First-principles data

Task: estimate the RPBE//r2SCAN+rVV10 result for the reaction SbH3(g) → SbH2* + H* (dissociative adsorption; SbH2 goes to the Si atom and H to the Ge atom) at the two atoms of one dimer (bare Si and bare Ge) on clean Si(001)-2×1 (2.36 nm² cell) (remark: not checked against measurements).
Answer: energy of adsorption before reaction, with negative values for bound states -0.41 eV and energy of the product relative to the separated reactants -1.47 eV

Q: What does RPBE//r2SCAN+rVV10 give for the etch step (*Si)(*SiH)2SiH + HF(g) → (*SiH)2SiHF + *SiH (HF breaking the Si-Si back bond) on Si(110), with one H on each top Si atom (1.25 nm² cell) (remark: not checked against measurements)?
A: The energy change on adsorption of the intact reactant (negative if bound) is 0.00 eV and the E(product) − E(separated reactants) is -0.34 eV.

Q: What does ωB97M-V//r2SCAN+rVV10 give for the reaction Ge-H* + HfCl4 → Ge-HfCl3* + HCl (ligand exchange on a hydrogen-ended surface) on Ge(111), with one H on each top Ge atom (1.25 nm² cell) (remark: not checked against measurements)?
A: The energy of adsorption before reaction, with negative values for bound states is -0.48 eV, the energy of reaction between isolated reactants and isolated products is 1.15 eV, the ΔE_rxn from the separated reactants to the adsorbed products, prior to desorption is 1.06 eV and the energy needed to release the adsorbed product into the gas phase is 0.09 eV.

Q: What does rev-vdW-DF2//r2SCAN+rVV10 give for the etch step *HfBr + HBr(g) → *HfBr-Br + H (on 1 O) (HBr splitting its H-Br bond; once the site has reacted with 1 HBr) on bare monoclinic HfO2(001) (1.06 nm² cell) (remark: not checked against measurements; the surface is metastable, as it has a lower form)?
A: The energy of adsorption before the reaction step (negative if bound) is -0.42 eV and the E(product) − E(separated reactants) is -0.91 eV.

Task: estimate the RPBE//r2SCAN+rVV10 result for the reaction SiF4(g) → SiF3* + F* (dissociative adsorption; SiF3 goes to the C atom and F to the Si atom) at two bonded surface atoms (bare Si and bare C) on otherwise H-covered 4H-SiC(11-20) (1.07 nm² cell) (remark: not checked against measurements).
Answer: energy of adsorption before reaction, with negative values for bound states 0.14 eV and energy of the product relative to the separated reactants -1.57 eV

Q: What does ωB97M-V//r2SCAN+rVV10 give for the reaction Hf-O-H* + SiH(NMe2)3 → Hf-O-SiH(NMe2)2* + HNMe2 (next cycle's ligand exchange; following O-H* + HfCl4 → O-HfCl3* + HCl and then O-HfCl3* + H2O → O-HfCl2(OH)* + HCl and then O-HfCl2(OH)* + H2O → O-HfCl(OH)2* + HCl and then O-HfCl(OH)2* + H2O → O-Hf(OH)3* + HCl; the grafted Hf is bonded to one O and one OH of the surface) on α-cristobalite SiO2(101) with 4.9 Q3 silanols (single Si-OH) per nm² (in-plane supercell area 1.63 nm²) (remark: not checked against measurements)?
A: The energy of adsorption before reaction, with negative values for bound states is -1.11 eV, the energy of reaction between isolated reactants and isolated products is -1.22 eV, the ΔE_rxn from the separated reactants to the separated products, at the most favourable site found is -1.46 eV, the ΔE_rxn from the separated reactants to the adsorbed products, prior to desorption is -1.78 eV and the energy needed to release the adsorbed product into the gas phase is 0.56 eV.

Task: estimate the RPBE//r2SCAN+rVV10 result for the reaction O-H* + SnI4 → O-SnI3* + HI (first ligand exchange) on hydroxylated rutile SnO2(110) at terminal and bridging OH coverages of 4.7 and 4.7 per nm² (in-plane supercell area 1.29 nm²) (remark: not checked against measurements; sensitive to the slab's thickness).
Answer: energy of adsorption before reaction, with negative values for bound states 0.33 eV

Q: What does RPBE//r2SCAN+rVV10 give for the etch step (*N)2(*NH)SiF + H2O(g) → (*N)2SiF(OH)···*NH2 (H2O adding across the Si-N back bond (to *NH); biaxially strained by -4%) on β-Si3N4(0001) with a mixed termination of 6.0 NH2 nm⁻² and 6.0 NH nm⁻² (A_cell = 1.38 nm²) (remark: not checked against measurements)?
A: The energy change on adsorption of the intact reactant (negative if bound) is -0.15 eV and the E(product) − E(separated reactants) is 1.39 eV.